DFT results

Hf5Sb4 [I4/m, No. 87] by MACE-MPA-0 (machine-learned potential) -> lowest ω_opt(Γ) (< 0 if imaginary) 52.38 cm⁻¹